Computed values

crystal & symmetry & case & method & remark & result \\
\hline
Sc2Zr5O13 & R3 & - & r2SCAN meta-GGA & - & √⟨u²⟩ per Cartesian component for Sc at 298 K 0.078 Å; √⟨u²⟩ per Cartesian component for Zr at 298 K 0.060 Å; √⟨u²⟩ per Cartesian component for O at 298 K 0.077 Å \\
double perovskite Sr2CoTeO6 & - & - & r2SCAN+U & - & square root of the a-axis mean-square displacement of Sr at 298 K 0.083 Å; root-mean-square displacement of strontium atoms along b at 298 K 0.087 Å; rms vibrational amplitude of strontium in the c direction at 298 K 0.084 Å; square root of the a-axis mean-square displacement of Co at 298 K 0.069 Å; root-mean-square displacement of cobalt atoms along b at 298 K 0.070 Å; rms vibrational amplitude of cobalt in the c direction at 298 K 0.071 Å \\
L12 TiPt3 & - & - & r2SCAN + spin-orbit coupling & The undoped crystal's own electrons and holes change the coefficient by 10 μV/K or more up to 10²¹ per cm³ at 300 K, up to 10²¹ at 600 K and up to 10²¹ at 900 K, and the second set's often at heavier doping and lower temperature too. Those values, of which some even have their sign reversed, hang on the overlap, and on giving electrons and holes the same relaxation time. HSE06 gives these bands no gap & intrinsic carrier concentration at 300 K 9.8e+20 cm⁻³; intrinsic carrier concentration at 600 K 1.2e+21 cm⁻³; intrinsic carrier concentration at 900 K 1.5e+21 cm⁻³ \\
Mg2Ge3O8 & C2/m & electrons & HSE06 + spin-orbit coupling & - & Seebeck coefficient α for a doping density of 1e+18/cm³ at 600 K -448 μV/K; Seebeck coefficient α for a doping density of 1e+19/cm³ at 600 K -254 μV/K; Seebeck coefficient α for a doping density of 1e+20/cm³ at 600 K -94 μV/K \\
double perovskite La2NiPtO6 & - & absolute temperature 300 K & r2SCAN+U & - & median MFP of heat-carrying phonons 47 nm; median speed of heat-carrying phonons 2.7 km/s; median lifetime of heat-carrying phonons 15 ps \\
Ca4PdO6 & R-3c & O 1s core level, reference: IrO2, in space group 136 & r2SCAN meta-GGA & - & BE relative to the VBM 528.02 eV; core-level shift -1.98 eV; initial-state shift -3.13 eV; final-state contribution to the core-level shift 1.15 eV \\
Ti3GaC2 MAX phase & - & - & r2SCAN meta-GGA & - & rms vibrational amplitude of titanium in the c direction at 298 K 0.053 Å; root mean square atomic displacement (Ti, ⊥ c, 298 K) 0.053 Å; rms vibrational amplitude of gallium in the c direction at 298 K 0.061 Å; root mean square atomic displacement (Ga, ⊥ c, 298 K) 0.108 Å; rms vibrational amplitude of carbon in the c direction at 298 K 0.063 Å; root mean square atomic displacement (C, ⊥ c, 298 K) 0.058 Å \\
Pb3TiO6 & Cmc2_1 & - & r2SCAN + spin-orbit coupling & The undoped crystal's own electrons and holes change the coefficient by 10 μV/K or more up to 10¹⁸ per cm³ at 900 K, and the second set's often at heavier doping and lower temperature too. Those values hang on the gap, and on giving electrons and holes the same relaxation time. r2SCAN usually makes a gap too narrow. HSE06 gives these bands a gap of 1.93 eV & intrinsic thermopower at 900 K -198 μV/K \\